Calculated properties

Task: estimate the r²SCAN result for CrNiC (Pnma).
Answer: E$_{form}$ 0.09 eV per atom

Task: estimate the r²SCAN result for tetragonal Al$_{2}$RhFe (No. 123) (treated as non-magnetic).
Answer: E$_{form}$ -0.65 eV per atom

Experimentally, NiNb (phase not stated) has a formation enthalpy of -45.2 kJ/mol, or -0.234 eV/atom.
Task: estimate the r²SCAN result for rhombohedral NiNb (No. 166) (treated as non-magnetic).
Answer: E$_{form}$ -0.20 eV per atom

Q: What does r2SCAN+U+rVV10 give for monoclinic WV$_{2}$O$_{7}$ (No. 14)?
A: The E$_{form}$ is -2.31 eV per atom.

Q: What does r2SCAN+rVV10 give for Li2TlBi (P63/mmc)?
A: The E$_{form}$ is -0.39 eV per atom.

Task: estimate the r²SCAN result for tetragonal GaCr$_{2}$Ge (No. 129).
Answer: E$_{form}$ 0.00 eV per atom

Q: What does r²SCAN give for orthorhombic Al$_{3}$Er$_{2}$N$_{5}$ (No. 36)?
A: The E$_{form}$ is -1.65 eV per atom.

Task: estimate the r2SCAN+U+rVV10 result for triclinic MnRhO$_{5}$Se (No. 2).
Answer: E$_{form}$ -1.16 eV per atom

Q: What does r²SCAN give for trigonal Mo$_{2}$SrO$_{5}$ (No. 156)?
A: The E$_{form}$ is -2.41 eV per atom.

Q: What does r²SCAN give for monoclinic NbHf$_{2}$Co$_{2}$N$_{5}$ (No. 12)?
A: The E$_{form}$ is -1.09 eV per atom.

Task: estimate the r2SCAN+rVV10 result for CuNi4Se5 (C2/c).
Answer: E$_{form}$ -0.30 eV per atom

Q: What does r²SCAN give for CoVWN4 (Pmma)?
A: The E$_{form}$ is -0.19 eV per atom.

Q: What does r²SCAN give for tetragonal TiScSi (No. 139)?
A: The E$_{form}$ is -0.72 eV per atom.

Q: What does r2SCAN+U give for hexagonal TiCrCuO$_{4}$ (No. 173)?
A: The E$_{form}$ is -2.32 eV per atom.

Task: estimate the r²SCAN result for tetragonal IrCo (No. 141).
Answer: E$_{form}$ 0.06 eV per atom

Task: estimate the r²SCAN result for triclinic RuNpMgO$_{6}$ (No. 2).
Answer: E$_{form}$ -2.40 eV per atom